Simulation summary

When the 99Ru Mössbauer spectrum of La6Ni4RuAl3Sn [P-6m2] is calculated with r2SCAN, the Ru IS vs. Ru metal is 0.13 mm/s, the nuclear quadrupole coupling constant of ruthenium is 0.68 mm/s, the principal EFG component Vzz at the Ru site is 8.79 ×10²¹ V/m² and the ηQ(Ru) is 0.00.
We ran r2SCAN on the 99Ru Mössbauer spectrum of MgRuZn4 [Immm] and found that its Ru IS vs. Ru metal is -0.65 mm/s, its nuclear quadrupole coupling constant of ruthenium is 0.28 mm/s, its principal EFG component Vzz at the Ru site is 3.55 ×10²¹ V/m² and its ηQ(Ru) is 0.63.
When the 99Ru Mössbauer spectrum of Ta2W2Ru [I4/mmm] is calculated with r2SCAN, the Ru IS vs. Ru metal is -0.02 mm/s, the nuclear quadrupole coupling constant of ruthenium is -0.34 mm/s, the principal EFG component Vzz at the Ru site is -4.34 ×10²¹ V/m² and the ηQ(Ru) is 0.00.
When the 99Ru Mössbauer spectrum of SrRuGa3 [C2/m] is calculated with r2SCAN, the Ru IS vs. Ru metal is -0.43 mm/s, the nuclear quadrupole coupling constant of ruthenium is 0.12 mm/s, the principal EFG component Vzz at the Ru site is 1.56 ×10²¹ V/m² and the ηQ(Ru) is 0.27.
When the 99Ru Mössbauer spectrum of Ca2RuN3 [Cmce] is calculated with r2SCAN, the Ru IS vs. Ru metal is 0.25 mm/s, the nuclear quadrupole coupling constant of ruthenium is 0.42 mm/s, the principal EFG component Vzz at the Ru site is 5.44 ×10²¹ V/m² and the ηQ(Ru) is 0.31.
When the 99Ru Mössbauer spectrum of Mg2NiRuGe2 [Ibam] is calculated with r2SCAN, the Ru IS vs. Ru metal is -0.39 mm/s, the nuclear quadrupole coupling constant of ruthenium is -0.53 mm/s, the principal EFG component Vzz at the Ru site is -6.80 ×10²¹ V/m² and the ηQ(Ru) is 0.73.
We ran r2SCAN on the 99Ru Mössbauer spectrum of BaRu2Ge2 [I4/mmm] and found that its Ru IS vs. Ru metal is -0.51 mm/s, its nuclear quadrupole coupling constant of ruthenium is 0.55 mm/s, its principal EFG component Vzz at the Ru site is 7.07 ×10²¹ V/m² and its ηQ(Ru) is 0.00.
We ran r2SCAN on the 99Ru Mössbauer spectrum of NiRuPt2 [Pmmm] and found that its Ru IS vs. Ru metal is -0.26 mm/s, its nuclear quadrupole coupling constant of ruthenium is 0.15 mm/s, its principal EFG component Vzz at the Ru site is 1.98 ×10²¹ V/m² and its ηQ(Ru) is 0.11.